Crystal, Space group, Functional, Result
Li4Ga3Si3O12Br, P-43n, r2SCAN, mean net atomic charge of Li from Bader analysis 0.91 e; mean net atomic charge of Ga from Bader analysis 1.98 e; mean net atomic charge of Si from Bader analysis 3.32 e; mean net atomic charge of O from Bader analysis -1.56 e; mean net atomic charge of Br from Bader analysis -0.88 e
Y2Ir3CuGe4, P-4m2, r2SCAN, formation energy -0.7 eV per atom
C18H18O2S2, P2_1/c, r²SCAN+rVV10, electron band mass 5.40 m₀
RhTiF6, P-1, r²SCAN+U, Rh 4d electron count per atom (filled states) 7.4; mean energy of the filled rhodium 4d states measured from the valence band edge -1.11 eV; Ti 3d electron count per atom (filled states) 1.7; mean energy of the filled titanium 3d states measured from the valence band edge -6.09 eV; F 2p electron count per atom (filled states) 5.5; mean energy of the filled fluorine 2p states measured from the valence band edge -5.25 eV
Zr2MoPd, P4/mmm, r2SCAN, Zr 4d PDOS at E_F (states/eV/Zr atom) 0.48; Mo 4d PDOS at E_F (states/eV/Mo atom) 0.96; Pd 4d PDOS at E_F (states/eV/Pd atom) 0.13
C9H8N2, Pc, r²SCAN+rVV10, effective mass of holes in the c direction 2.7 m₀; hole effective mass along the b axis 17 m₀
K2Cu(SeO4)2·6H2O, P2_1/c, r2SCAN, 11 component of the elastic stiffness tensor in Voigt notation 34.5 GPa; 12 component of the elastic stiffness tensor in Voigt notation 18.5 GPa; 13 component of the elastic stiffness tensor in Voigt notation 20.2 GPa; 22 component of the elastic stiffness tensor in Voigt notation 45.4 GPa; 23 component of the elastic stiffness tensor in Voigt notation 15.2 GPa; 33 component of the elastic stiffness tensor in Voigt notation 43.2 GPa
TaV2Pd8, C2/m, r2SCAN, product of resistivity and electron mean free path along the least favourable axis 27.7 ×10⁻¹⁶ Ω m²
CsNaThF6, P-3, r2SCAN, effective mass of electrons in the (001) plane 7.3 m₀
V2SiC, P63/mmc, r2SCAN, V 3d PDOS at E_F (states/eV/V atom) 0.86; Si 3p PDOS at E_F (states/eV/Si atom) 0.13; C 2p PDOS at E_F (states/eV/C atom) 0.034
K3Li2F6, Fmmm, r2SCAN, calculated band gap 0.0 eV
C16H18O2, C2/c, r²SCAN+rVV10, shortest C–H bond length 1.08 angstrom; shortest C–O bond length 1.36 angstrom; distance between nearest carbon atoms 1.38 angstrom
Y6PtTe2, P-62m, r²SCAN+rVV10, shortest Y–Pt bond length 2.85 angstrom; shortest Y–Te bond length 3.23 angstrom
Rb2LiAg3F12, R-3, r2SCAN, shortest Ag–F bond length 1.92 angstrom; shortest Li–F bond length 2.02 angstrom; shortest Rb–F bond length 2.87 angstrom
C5H9NO6S, P-1, r²SCAN+rVV10, N 2p electron count per atom (filled states) 3.9; mean energy of the filled nitrogen 2p states measured from the valence band edge -7.33 eV; S 3p electron count per atom (filled states) 4.2; mean energy of the filled sulfur 3p states measured from the valence band edge -2.09 eV
Cd4PoSe3, Pmm2, r²SCAN+rVV10, electron band mass 0.06 m₀